Task: estimate the r²SCAN+D3(BJ) result for YAl3N4 (R3m).
Answer: lowest Γ-point phonon frequency excluding acoustic modes (imaginary reported as negative) 44.17 cm^-1, average high-frequency dielectric constant 5.268, polarization-averaged long-wavelength refractive index 2.295 and signed birefringence (n_ε − n_ω) -0.133